Relaxed structures from a DFT study of interstitial O at the perfect basal screw dislocation in AlN (P63mc)

They can include metastable forms and reference structures, such as a clean host or a free molecule. Learned potentials proposed many of the starting structures, and made any amorphous part.

The defect in the perfect supercell (Al288N288O), relaxed in r2SCAN:
577
Lattice="16.144 -14.9349 0 16.144 14.9349 0 0 0 12.4276" pbc="T T T"
Al 14.344 -12.454 -0.001
N 17.768 -12.52 -0.001
N 14.344 -10.55 -0.001
N 19.775 -10.507 -0.001
Al 12.546 -9.968 -0.001
Al 17.943 -9.998 -0.001
N 12.546 -8.068 -0.001
N 17.935 -8.075 -0.001
N 23.318 -8.066 -0.001
Al 8.967 -7.487 -0.001
Al 14.334 -7.458 -0.001
Al 19.727 -7.485 -0.001
N 8.969 -5.588 -0.001
N 14.341 -5.565 -0.001
N 19.729 -5.58 -0.001
N 25.112 -5.582 -0.001
Al 7.175 -5.004 -0.001
Al 12.548 -4.985 -0.001
Al 17.934 -4.993 -0.001
Al 23.319 -4.991 -0.001
N 7.172 -3.104 -0.001
N 12.55 -3.088 -0.001
N 17.934 -3.091 -0.001
N 23.318 -3.092 -0.001
N 28.695 -3.099 -0.001
Al 3.662 -2.636 -0.001
Al 8.965 -2.506 -0.001
Al 14.346 -2.503 -0.001
Al 19.728 -2.504 -0.001
Al 25.111 -2.506 -0.001
N 3.706 -0.798 -0.001
N 8.968 -0.607 -0.001
N 14.346 -0.603 -0.001
N 19.728 -0.604 -0.001
N 25.111 -0.606 -0.001
N 30.494 -0.612 -0.001
Al 1.852 -0.479 -0.001
Al 7.174 -0.018 -0.001
Al 12.552 -0.015 -0.001
Al 17.934 -0.017 -0.001
Al 23.317 -0.018 -0.001
Al 28.699 -0.017 -0.001
O 2.399 1.169 -0.001
N 7.178 1.885 -0.001
N 12.553 1.884 -0.001
N 17.935 1.883 -0.001
N 23.316 1.882 -0.001
N 28.696 1.884 -0.001
Al 3.627 2.52 -0.001
Al 8.969 2.474 -0.001
Al 14.346 2.472 -0.001
Al 19.728 2.469 -0.001
Al 25.11 2.469 -0.001
N 8.969 4.375 -0.001
N 14.347 4.372 -0.001
N 19.728 4.37 -0.001
N 25.111 4.368 -0.001
Al 7.176 4.968 -0.001
Al 12.551 4.958 -0.001
Al 17.934 4.957 -0.001
Al 23.318 4.953 -0.001
N 23.32 6.85 -0.001
N 12.551 6.857 -0.001
N 17.935 6.859 -0.001
Al 14.344 7.439 -0.001
Al 19.729 7.442 -0.001
Al 8.967 7.453 -0.001
N 14.342 9.336 -0.001
N 19.731 9.348 -0.001
Al 12.55 9.935 -0.001
Al 17.935 9.93 -0.001
N 17.939 11.858 -0.001
Al 14.343 12.42 -0.001
Al 17.036 -7.483 1.55
Al 4.487 -0.027 1.534
N 15.218 -13.053 1.569
Al 16.951 -12.347 1.644
N 11.654 -10.561 1.554
N 17 -10.469 1.592
Al 15.215 -9.926 1.559
Al 20.641 -9.948 1.559
N 9.861 -8.075 1.554
N 20.631 -8.052 1.56
N 15.226 -8.038 1.553
Al 11.653 -7.479 1.554
Al 22.424 -7.475 1.554
N 6.288 -5.606 1.554
N 11.655 -5.58 1.553
N 17.036 -5.579 1.552
N 22.423 -5.576 1.553
Al 9.862 -4.994 1.553
Al 15.243 -4.989 1.554
Al 20.626 -4.992 1.551
Al 26.007 -4.995 1.553
N 4.507 -3.156 1.584
N 9.862 -3.095 1.553
N 15.243 -3.089 1.553
N 20.626 -3.091 1.552
N 26.007 -3.095 1.553
Al 6.283 -2.513 1.558
Al 11.654 -2.501 1.553
Al 17.037 -2.503 1.552
Al 22.42 -2.505 1.552
Al 27.8 -2.508 1.553
N 0.875 -0.679 1.57
N 6.287 -0.612 1.559
N 11.656 -0.603 1.553
N 17.037 -0.603 1.552
N 22.42 -0.605 1.552
N 27.802 -0.608 1.552
Al 9.862 -0.015 1.553
Al 15.243 -0.016 1.552
Al 20.625 -0.018 1.552
Al 26.008 -0.018 1.552
Al 31.392 -0.023 1.551
N 4.507 1.893 1.558
N 9.864 1.885 1.554
N 15.243 1.884 1.552
N 20.625 1.882 1.552
N 26.006 1.881 1.552
Al 6.288 2.48 1.557
Al 11.656 2.472 1.553
Al 17.037 2.47 1.552
Al 22.419 2.469 1.553
Al 27.797 2.473 1.553
N 6.287 4.382 1.557
N 11.657 4.372 1.553
N 17.037 4.37 1.552
N 22.419 4.368 1.553
Al 9.863 4.962 1.553
Al 15.243 4.958 1.553
Al 20.626 4.955 1.552
Al 26.005 4.961 1.553
N 9.863 6.863 1.553
N 15.244 6.859 1.554
N 20.627 6.856 1.552
Al 11.656 7.448 1.553
Al 17.038 7.444 1.553
Al 22.427 7.435 1.553
N 11.656 9.348 1.553
N 17.038 9.35 1.553
Al 15.233 9.918 1.554
Al 20.64 9.898 1.57
N 15.226 11.812 1.555
Al 17.014 12.363 1.591
N 17.923 -13.045 3.091
Al 14.324 -12.458 3.118
N 14.335 -10.556 3.11
N 19.724 -10.55 3.103
Al 12.544 -9.967 3.11
Al 17.936 -9.933 3.122
N 12.549 -8.068 3.108
N 23.319 -8.068 3.108
N 17.938 -8.043 3.116
Al 8.966 -7.486 3.107
Al 14.339 -7.466 3.111
Al 19.733 -7.466 3.11
N 8.968 -5.587 3.108
N 14.343 -5.571 3.11
N 19.73 -5.57 3.108
N 25.111 -5.582 3.107
Al 7.176 -5 3.108
Al 12.55 -4.988 3.107
Al 17.933 -4.99 3.105
Al 23.317 -4.992 3.107
N 7.178 -3.101 3.111
N 12.551 -3.089 3.106
N 17.934 -3.09 3.106
N 23.317 -3.092 3.107
N 28.694 -3.099 3.108
Al 3.59 -2.519 3.104
Al 8.968 -2.505 3.108
Al 14.346 -2.502 3.106
Al 19.728 -2.505 3.105
Al 25.11 -2.506 3.106
N 3.582 -0.613 3.094
N 8.969 -0.606 3.108
N 14.346 -0.602 3.106
N 19.728 -0.605 3.106
N 25.111 -0.606 3.106
N 30.491 -0.61 3.106
Al 1.789 -0.018 3.087
Al 7.175 -0.015 3.107
Al 12.552 -0.015 3.107
Al 17.935 -0.017 3.105
Al 23.317 -0.018 3.106
Al 28.696 -0.019 3.107
N 7.179 1.885 3.111
N 12.553 1.884 3.107
N 17.935 1.883 3.106
N 23.316 1.881 3.106
N 28.685 1.881 3.111
Al 3.586 2.481 3.093
Al 8.969 2.474 3.108
Al 14.346 2.471 3.106
Al 19.728 2.469 3.106
Al 25.109 2.47 3.106
N 8.969 4.374 3.108
N 14.347 4.371 3.106
N 19.728 4.37 3.106
N 25.11 4.369 3.107
Al 7.177 4.967 3.109
Al 12.552 4.959 3.106
Al 17.933 4.955 3.106
Al 23.317 4.955 3.108
N 12.552 6.858 3.107
N 17.933 6.855 3.106
N 23.318 6.853 3.109
Al 14.345 7.442 3.109
Al 19.73 7.433 3.111
Al 8.967 7.453 3.107
N 14.344 9.341 3.111
N 19.73 9.326 3.115
Al 12.552 9.936 3.108
Al 17.94 9.917 3.116
N 17.942 11.812 3.12
Al 14.341 12.424 3.109
N 15.242 -13.049 4.66
Al 17.038 -12.458 4.664
N 11.652 -10.562 4.662
N 17.036 -10.557 4.663
Al 15.241 -9.966 4.66
Al 20.625 -9.968 4.659
N 9.862 -8.074 4.661
N 15.242 -8.065 4.659
N 20.626 -8.067 4.661
Al 11.653 -7.48 4.661
Al 17.035 -7.467 4.663
Al 22.42 -7.48 4.66
N 6.276 -5.59 4.66
N 11.655 -5.581 4.66
N 17.035 -5.571 4.662
N 22.419 -5.58 4.66
Al 9.862 -4.994 4.66
Al 15.242 -4.984 4.661
Al 20.626 -4.988 4.661
Al 26.007 -4.995 4.66
N 4.482 -3.101 4.662
N 9.864 -3.094 4.661
N 15.243 -3.087 4.66
N 20.626 -3.089 4.66
N 26.007 -3.095 4.66
Al 6.276 -2.507 4.66
Al 11.656 -2.502 4.66
Al 17.037 -2.502 4.659
Al 22.42 -2.504 4.66
Al 27.8 -2.507 4.661
N 0.898 -0.605 4.654
N 6.272 -0.607 4.659
N 11.656 -0.603 4.66
N 17.037 -0.603 4.659
N 22.42 -0.605 4.659
N 27.801 -0.608 4.66
Al 4.478 -0.017 4.652
Al 9.862 -0.015 4.661
Al 15.243 -0.015 4.659
Al 20.626 -0.018 4.659
Al 26.007 -0.018 4.66
Al 31.39 -0.017 4.658
N 4.474 1.885 4.655
N 9.864 1.884 4.662
N 15.244 1.884 4.659
N 20.625 1.882 4.659
N 26.003 1.881 4.661
Al 6.272 2.474 4.657
Al 11.656 2.473 4.66
Al 17.037 2.469 4.659
Al 22.419 2.468 4.659
Al 27.793 2.473 4.663
N 6.274 4.375 4.659
N 11.657 4.372 4.66
N 17.037 4.369 4.659
N 22.419 4.367 4.66
Al 9.864 4.962 4.661
Al 15.243 4.956 4.66
Al 20.626 4.953 4.661
Al 26.003 4.961 4.661
N 9.863 6.862 4.66
N 15.243 6.855 4.661
N 20.628 6.851 4.662
Al 11.656 7.449 4.66
Al 17.036 7.44 4.662
Al 22.42 7.445 4.66
N 11.656 9.349 4.661
N 17.035 9.339 4.663
Al 15.244 9.934 4.66
Al 20.627 9.934 4.662
N 15.246 11.836 4.659
Al 17.041 12.427 4.662
N 17.934 -13.052 6.213
Al 14.345 -12.459 6.213
N 14.345 -10.558 6.213
N 19.727 -10.558 6.213
Al 12.551 -9.97 6.213
Al 17.934 -9.965 6.213
N 12.552 -8.07 6.213
N 17.933 -8.065 6.213
N 23.316 -8.071 6.213
Al 8.964 -7.485 6.213
Al 14.345 -7.478 6.213
Al 19.728 -7.477 6.213
N 8.965 -5.585 6.213
N 14.345 -5.578 6.213
N 19.728 -5.577 6.213
N 25.109 -5.583 6.213
Al 7.172 -4.997 6.213
Al 12.552 -4.99 6.213
Al 17.935 -4.985 6.213
Al 23.316 -4.993 6.213
N 7.172 -3.097 6.213
N 12.553 -3.091 6.213
N 17.935 -3.087 6.213
N 23.316 -3.093 6.213
N 28.699 -3.097 6.213
Al 3.587 -2.507 6.213
Al 8.965 -2.505 6.213
Al 14.346 -2.5 6.213
Al 19.729 -2.501 6.213
Al 25.11 -2.506 6.213
N 3.585 -0.607 6.213
N 8.963 -0.605 6.213
N 14.347 -0.601 6.213
N 19.729 -0.603 6.213
N 25.11 -0.607 6.213
N 30.494 -0.607 6.213
Al 1.792 -0.018 6.213
Al 7.167 -0.016 6.213
Al 12.553 -0.014 6.213
Al 17.934 -0.017 6.213
Al 23.316 -0.018 6.213
Al 28.699 -0.018 6.213
N 7.167 1.885 6.213
N 12.554 1.884 6.213
N 17.934 1.882 6.213
N 23.314 1.88 6.213
N 28.696 1.883 6.213
Al 3.585 2.475 6.213
Al 8.963 2.473 6.213
Al 14.347 2.471 6.213
Al 19.728 2.467 6.213
Al 25.106 2.471 6.213
N 8.964 4.373 6.213
N 14.347 4.37 6.213
N 19.728 4.366 6.213
N 25.107 4.37 6.213
Al 7.17 4.963 6.213
Al 12.554 4.96 6.213
Al 17.935 4.954 6.213
Al 23.315 4.958 6.213
N 12.553 6.86 6.213
N 17.936 6.853 6.213
N 23.316 6.857 6.213
Al 14.346 7.447 6.213
Al 19.729 7.443 6.213
Al 8.966 7.451 6.213
N 14.347 9.347 6.213
N 19.728 9.343 6.213
Al 12.553 9.938 6.213
Al 17.935 9.934 6.213
N 17.936 11.836 6.213
Al 14.349 12.427 6.213
N 15.242 -13.049 7.766
Al 17.038 -12.458 7.762
N 11.652 -10.562 7.764
N 17.036 -10.557 7.763
Al 15.241 -9.966 7.766
Al 20.625 -9.968 7.767
N 9.862 -8.074 7.765
N 15.242 -8.065 7.767
N 20.626 -8.067 7.764
Al 11.653 -7.48 7.765
Al 17.035 -7.467 7.763
Al 22.42 -7.48 7.765
N 6.276 -5.59 7.766
N 11.655 -5.581 7.765
N 17.035 -5.571 7.764
N 22.419 -5.58 7.766
Al 9.862 -4.994 7.765
Al 15.242 -4.984 7.764
Al 20.626 -4.988 7.765
Al 26.007 -4.995 7.766
N 4.482 -3.101 7.764
N 9.864 -3.094 7.765
N 15.243 -3.087 7.766
N 20.626 -3.089 7.766
N 26.007 -3.096 7.766
Al 6.276 -2.507 7.766
Al 11.656 -2.502 7.765
Al 17.037 -2.502 7.767
Al 22.42 -2.504 7.766
Al 27.8 -2.507 7.765
N 0.898 -0.605 7.772
N 6.272 -0.607 7.767
N 11.656 -0.603 7.765
N 17.037 -0.603 7.767
N 22.42 -0.605 7.766
N 27.801 -0.608 7.765
Al 4.478 -0.017 7.773
Al 9.862 -0.015 7.765
Al 15.243 -0.015 7.767
Al 20.626 -0.018 7.767
Al 26.007 -0.018 7.766
Al 31.39 -0.017 7.768
N 4.474 1.885 7.771
N 9.864 1.884 7.764
N 15.244 1.884 7.767
N 20.625 1.882 7.767
N 26.003 1.881 7.765
Al 6.272 2.474 7.768
Al 11.656 2.473 7.765
Al 17.037 2.469 7.766
Al 22.419 2.468 7.766
Al 27.793 2.473 7.763
N 6.274 4.375 7.767
N 11.657 4.372 7.765
N 17.037 4.369 7.766
N 22.419 4.367 7.766
Al 9.864 4.962 7.765
Al 15.243 4.956 7.766
Al 20.626 4.953 7.765
Al 26.003 4.961 7.765
N 9.863 6.862 7.765
N 15.243 6.855 7.765
N 20.628 6.851 7.763
Al 11.656 7.449 7.766
Al 17.036 7.44 7.764
Al 22.42 7.445 7.766
N 11.656 9.349 7.765
N 17.035 9.339 7.762
Al 15.244 9.934 7.765
Al 20.627 9.934 7.764
N 15.246 11.836 7.767
Al 17.041 12.427 7.764
N 17.923 -13.045 9.336
Al 14.324 -12.458 9.308
N 14.335 -10.556 9.316
N 19.724 -10.55 9.323
Al 12.544 -9.967 9.316
Al 17.936 -9.933 9.304
N 12.549 -8.068 9.318
N 23.319 -8.068 9.317
N 17.938 -8.043 9.31
Al 8.966 -7.486 9.319
Al 14.339 -7.466 9.315
Al 19.733 -7.466 9.316
N 8.968 -5.587 9.318
N 14.343 -5.571 9.316
N 19.73 -5.57 9.318
N 25.111 -5.582 9.319
Al 7.176 -5 9.318
Al 12.55 -4.988 9.319
Al 17.933 -4.99 9.321
Al 23.317 -4.992 9.319
N 7.178 -3.101 9.315
N 12.551 -3.089 9.32
N 17.934 -3.09 9.32
N 23.317 -3.092 9.319
N 28.694 -3.099 9.318
Al 3.59 -2.519 9.322
Al 8.968 -2.505 9.318
Al 14.346 -2.502 9.32
Al 19.728 -2.505 9.32
Al 25.11 -2.506 9.319
N 3.582 -0.613 9.332
N 8.969 -0.606 9.318
N 14.346 -0.602 9.32
N 19.728 -0.605 9.32
N 25.111 -0.606 9.32
N 30.491 -0.61 9.32
Al 1.789 -0.018 9.339
Al 7.175 -0.015 9.318
Al 12.552 -0.015 9.319
Al 17.935 -0.017 9.32
Al 23.317 -0.018 9.32
Al 28.696 -0.019 9.319
N 7.179 1.885 9.315
N 12.553 1.884 9.319
N 17.935 1.883 9.32
N 23.316 1.881 9.32
N 28.685 1.881 9.315
Al 3.586 2.481 9.333
Al 8.969 2.474 9.317
Al 14.346 2.471 9.32
Al 19.728 2.469 9.32
Al 25.109 2.47 9.32
N 8.969 4.374 9.318
N 14.347 4.371 9.32
N 19.728 4.37 9.32
N 25.11 4.369 9.319
Al 7.177 4.967 9.316
Al 12.552 4.959 9.319
Al 17.933 4.955 9.32
Al 23.317 4.955 9.318
N 12.552 6.858 9.319
N 17.933 6.855 9.32
N 23.318 6.853 9.316
Al 14.345 7.442 9.317
Al 19.73 7.433 9.315
Al 8.967 7.453 9.319
N 14.344 9.341 9.315
N 19.73 9.326 9.31
Al 12.552 9.936 9.318
Al 17.94 9.917 9.31
N 17.942 11.812 9.306
Al 14.341 12.424 9.317
Al 16.951 -12.346 10.783
N 17 -10.469 10.834
N 4.507 -3.156 10.842
Al 17.014 12.363 10.835
N 15.218 -13.053 10.857
N 11.654 -10.561 10.872
Al 15.215 -9.926 10.867
Al 20.641 -9.948 10.867
N 9.861 -8.075 10.872
N 20.631 -8.052 10.865
N 15.226 -8.038 10.873
Al 11.653 -7.479 10.872
Al 17.037 -7.484 10.876
Al 22.424 -7.475 10.872
N 6.288 -5.606 10.872
N 11.655 -5.58 10.873
N 17.036 -5.579 10.874
N 22.423 -5.576 10.873
Al 9.862 -4.994 10.873
Al 15.243 -4.989 10.872
Al 20.626 -4.992 10.874
Al 26.007 -4.995 10.873
N 9.862 -3.095 10.873
N 15.243 -3.089 10.873
N 20.626 -3.091 10.874
N 26.007 -3.095 10.873
Al 6.283 -2.513 10.867
Al 11.654 -2.501 10.873
Al 17.037 -2.503 10.874
Al 22.42 -2.505 10.873
Al 27.8 -2.508 10.873
N 0.875 -0.679 10.856
N 6.287 -0.612 10.867
N 11.656 -0.603 10.873
N 17.037 -0.603 10.873
N 22.42 -0.605 10.873
N 27.802 -0.608 10.874
Al 4.487 -0.027 10.892
Al 9.862 -0.015 10.873
Al 15.243 -0.016 10.873
Al 20.625 -0.018 10.873
Al 26.008 -0.018 10.873
Al 31.392 -0.023 10.875
N 4.507 1.893 10.868
N 9.864 1.885 10.872
N 15.243 1.884 10.873
N 20.625 1.882 10.873
N 26.006 1.881 10.873
Al 6.288 2.48 10.868
Al 11.656 2.472 10.873
Al 17.037 2.47 10.873
Al 22.419 2.469 10.873
Al 27.797 2.473 10.873
N 6.287 4.382 10.869
N 11.657 4.372 10.873
N 17.037 4.37 10.874
N 22.419 4.368 10.873
Al 9.863 4.962 10.873
Al 15.243 4.958 10.873
Al 20.626 4.955 10.873
Al 26.005 4.961 10.873
N 9.863 6.862 10.873
N 15.244 6.858 10.872
N 20.627 6.856 10.873
Al 11.656 7.448 10.873
Al 17.038 7.444 10.873
Al 22.427 7.435 10.873
N 11.656 9.348 10.872
N 17.038 9.35 10.873
Al 15.233 9.918 10.872
Al 20.64 9.898 10.856
N 15.226 11.812 10.871
